Computed values

Within DFT (r2SCAN), NiPd2Zn4 (space group I4/mmm) is found to have a mean atoms-in-molecules (AIM) charge on Ni of -0.40 e, a mean atoms-in-molecules (AIM) charge on Pd of -0.48 e and a mean atoms-in-molecules (AIM) charge on Zn of 0.34 e.